First-principles data

[r2SCAN meta-GGA] ordered In1.75Ga0.25AsBi (space group Pm, #6): shortest distance from Bi to its first shell of neighbours = 2.728 Å, longest distance from Bi to its first shell of neighbours = 2.932 Å
[r2SCAN meta-GGA] ScBi3Ru2O9 (space group C2/m): shortest distance from Bi to its first shell of neighbours = 2.277 Å, longest distance from Bi to its first shell of neighbours = 3.090 Å